Task: estimate the r2SCAN+rVV10 result for CFNd(001) surface [C2/m].
Answer: surface energy 0.7 J/m^2

Task: estimate the r2SCAN result for AlFe5Mn2(12-38) surface [R-3m].
Answer: surface energy 2.1 J/m^2